Task: estimate the BLYP result for Ga substituting for Al (site 2 of 2) in Ag3CuAl2 in P3m1 (1 in 8) (remark: doubtful: it includes the strain energy of another functional's geometry).
Answer: ΔE_sub 0.26 eV

Q: What does r2SCAN+rVV10 give for a (100)-oriented surface of CaHOF in Pmn2₁, orthorhombic (5.3 Å slab)?
A: The E_surf is 1.03 J m-2.

Task: estimate the mBEEF result for a (110)-oriented surface of MgLa₂Zn in P4/mmm, tetragonal (10.7 Å slab).
Answer: vacuum work function 2.91 eV

Q: What does HSE06 give for a Br_Cl center in Cs₂LiRhCl₆ in P3̄m1, trigonal (on 1 of 18 sublattice sites)?
A: The ΔE_sub is 0.34 eV.

Task: estimate the LDA result for Sb substituting for Ge (next to 3 Si and 1 Sn) in SnSi5Ge6 in P2 (1 in 12) (remark: doubtful: it includes the strain energy of another functional's geometry).
Answer: ΔE_sub 0.91 eV

Task: estimate the r2SCAN+D3(BJ) result for a (110)-oriented surface of Pd₄Cu in I4/mmm, tetragonal (5.8 Å slab).
Answer: vacuum work function 5.04 eV

Q: What does mBEEF give for a (100)-oriented surface of K₂MgGeS₄ in I4̄2m, tetragonal (3.8 Å slab)?
A: The calculated direct band gap is 3.221 eV.

Q: What does r²SCAN give for Cd₂ZnS₂Se in P3m1, trigonal?
A: The unit cell dimension a is 4.087 angstrom and the length of lattice vector c is 10.19 angstrom.

Task: estimate the LDA result for a Va_Al⁰ center in Sc₆Al₂CN in Fm3̄m, cubic (pure-element reservoirs, 40-atom supercell) (remark: doubtful: it includes the strain energy of another functional's geometry).
Answer: defect formation enthalpy ΔH_f 4.03 eV

Task: estimate the r2SCAN+SOC result for a Va_Ti⁰ center (site 1 of 3) in HfZrTi₃N₅ in I4mm, tetragonal (supercell size: 50 atoms).
Answer: electronic density of states near the Fermi level (within about 0.4 eV) 0.369 states/eV per atom

Q: What does PBEsol give for the (010) surface of Ag2SnSe3 in Fdd2 (12.8 Å film)?
A: The E_vac − E_CBM is 4.85 eV.

Q: What does HSE06+D3 give for a sheet of ZrSnS3Se in Cm (1 layer)?
A: The calculated direct band gap is 1.661 eV.